Computed values

Calculations on chlorine diffusing interstitially in molybdenum mononitride (space group Pnma) (Cl on a N site with the N atom pushed out at rest, highest saddle for 3D diffusion, Cl coordinated by 4 Mo and 5 N, host Mo and N displaced from lattice sites) with r2SCAN yield a d$_{min}$(Cl-Mo) of 2.20 Å, a d$_{min}$(Cl-N) of 2.28 Å, a distance from Cl to the nearest ideal Mo lattice site (vacant) of 0.86 Å, a Cl displacement from the center of the nearest N vacancy of 1.5 Å and a Cl hop length of 1.01 Å. Calculations on the Al-Cl pair (Al on Mo's site and Cl on Mo's site) in molybdenum (space group Im$\bar{3}$m) (108-site cell, d = 3.07 Å (sites 2.73 Å apart), no host neighbours in common) with r2SCAN yield a d$_{min}$(Cl-Mo) of 2.45 Å and a displacement of Cl from the ideal lattice site of 0.49 Å.